crystal  symmetry  system  functional  remark  result  measured
4H-SiC  P63mc  +0.8% biaxial strain in the (11-20) plane  GFN1-xTB (tight binding)  -  direction-averaged hole mass mh (harmonic mean) 1.007 m0; E(ε) − E(0) 2.029 meV/atom; average in-plane stress (tensile positive) 3.570 GPa  unstrained SiC (4H, P63mc): hole mass 1 m_e (300 K)
scandium thiophosphate  I-4, tetragonal  -  AM05  -  direction-averaged hole mass mh (harmonic mean) 1.589 m0  -
RbO4Cl  F-43m, cubic  -  LDA  doubtful  direction-averaged hole mass mh (harmonic mean) 2.484 m0  -
In3Ga2AlP6  Cm  on the lattice of In3Ga2AlAs6  r2SCAN  -  direction-averaged hole mass mh (harmonic mean) 0.160 m0  -
Sn7Si5  C2  -  PBE  doubtful: the gap is so narrow that the bands may be inverted  direction-averaged hole mass mh (harmonic mean) 0.057 m0  -
potassium hexabromoselenate  Fm-3m, cubic  +0.5% uniaxial strain along [110]  rSCAN  doubtful  direction-averaged hole mass mh (harmonic mean) 1.075 m0  -
SnGe6SeTe6  Cm, monoclinic  -  PBEsol  -  direction-averaged hole mass mh (harmonic mean) 0.279 m0  -
MgZn3S4 (magnesium zinc sulfide)  Pmm2, orthorhombic  +1% biaxial strain in the (001) plane  PBE  -  direction-averaged hole mass mh (harmonic mean) 0.499 m0; E(ε) − E(0) 0.962 meV/atom; average in-plane stress (tensile positive) 0.730 GPa  -
calcio-olivine (dicalcium silicate)  -  +2% biaxial strain in the (100) plane  PBEsol  doubtful  direction-averaged hole mass mh (harmonic mean) 3.810 m0  -
Si3P4  P63, hexagonal  -  revPBE+D3(BJ)  -  direction-averaged hole mass mh (harmonic mean) 0.533 m0  -
SiGe  R-3m  +1.5% uniaxial strain along [0001]  revPBE  -  direction-averaged hole mass mh (harmonic mean) 0.154 m0  -
ScSb3Se4Te2  R3m, rhombohedral  -  LDA  -  direction-averaged hole mass mh (harmonic mean) 0.277 m0; isotropic shear modulus μ (Hill approximation) 25.01 GPa; VRH Young's modulus 62.48 GPa; C11 91.82 GPa; C12 27.21 GPa  -
MgCo2O3  P3m1  -  mBJ  doubtful  direction-averaged hole mass mh (harmonic mean) 1.393 m0  -
Mo2K3O7I  P63/mmc, hexagonal  -  AM05  -  direction-averaged hole mass mh (harmonic mean) 5.715 m0  -
zinc-blende germanium carbide  -  -  LDA  -  direction-averaged hole mass mh (harmonic mean) 0.343 m0  -
Ga3Al2N5 (gallium aluminum nitride)  R3m, rhombohedral  -  BLYP+D3(BJ)  -  direction-averaged hole mass mh (harmonic mean) 0.578 m0  -
CdZn5O6 (cadmium zinc oxide)  Cm, monoclinic  +1% uniaxial strain along [100]  PBE  -  direction-averaged hole mass mh (harmonic mean) 0.297 m0; E(ε) − E(0) 0.368 meV/atom; uniaxial stress (tension positive) 1.020 GPa  -
AuBiSn2O6  Pmm2  -  PBE  -  direction-averaged hole mass mh (harmonic mean) 1.698 m0  -
ScIn2AlN4  P4mm  -  PBE  -  direction-averaged hole mass mh (harmonic mean) 0.666 m0  -
ZrHfSi2O8  C2/m, monoclinic  -  r2SCAN  doubtful  direction-averaged hole mass mh (harmonic mean) 2.555 m0  -
SnGe2S3  P3m1, trigonal  -  PBEsol  doubtful: the gap is so narrow that the bands may be inverted  direction-averaged hole mass mh (harmonic mean) 0.114 m0  -
spinel cadmium aluminate  -  -0.8% uniaxial strain along [001]  PBEsol  doubtful  direction-averaged hole mass mh (harmonic mean) 0.721 m0  -
WMo3Te8 (tungsten molybdenum telluride)  Pmm2, orthorhombic  +0.8% biaxial strain in the (010) plane  TASK  -  direction-averaged hole mass mh (harmonic mean) 1.198 m0  -
Li2S  Fm-3m  on the lattice of Li2Se  PBEsol  -  direction-averaged hole mass mh (harmonic mean) 0.761 m0  -
Ba3SrO4  Pm-3m  +4.5% uniaxial strain along [001]  GLLB-SC  doubtful  direction-averaged hole mass mh (harmonic mean) 1.179 m0  -
tin carbide  P63mc, hexagonal  -  LAK  -  direction-averaged hole mass mh (harmonic mean) 0.257 m0  -
InGa4AlN6 (indium gallium aluminum nitride)  P3m1, trigonal  -  mBJ  -  direction-averaged hole mass mh (harmonic mean) 0.815 m0  -
HfSSe  -  nanosheet  MS2  -  direction-averaged hole mass mh (harmonic mean) 0.220 m0  -
Zn4CdS4Se  R3m, rhombohedral  +4.5% shear strain between [1-100] and [0001]  PBE  -  direction-averaged hole mass mh (harmonic mean) 0.414 m0; E(ε) − E(0) 3.076 meV/atom; σ_shear 1.000 GPa  -
NaLiNb2O6 (sodium lithium niobium oxide)  R3, rhombohedral  -  WC  -  direction-averaged hole mass mh (harmonic mean) 2.845 m0  -
In4Ga3AlN8 (indium gallium aluminum nitride)  Pm, monoclinic  -2% biaxial strain in the (001) plane  PBE  -  direction-averaged hole mass mh (harmonic mean) 0.228 m0; E(ε) − E(0) 8.647 meV/atom; average in-plane stress (tensile positive) -5.055 GPa  -
matlockite-type BaFCl  P4/nmm  at 4.5 GPa  r2SCAN  -  direction-averaged hole mass mh (harmonic mean) 1.376 m0  -